1. C15 ScAl2, neutral C_i, 24-atom cell, Sc-rich: LDA (remark: doubtful: it includes the strain energy of another functional's geometry) defect formation energy 1.40 eV